Simulation summary

| formula | space group | functional | remark | WSnS₄–WHfS₄ mixing energy (Imma endmembers as reference) [meV atom⁻¹] |
|---|---|---|---|---|
| W₂HfSnS₈ | C2/m, No. 12 | PET-OMAD-S (machine-learned potential) | doubtful: the cell and its end members may not have kept one structure | -1.957 |